With DFT (r2SCAN), we obtain for Rb2XeF8 [Imm2] an average QTAIM charge of Rb of 0.93 e, an average QTAIM charge of Xe of 3.19 e and an average QTAIM charge of F of -0.63 e.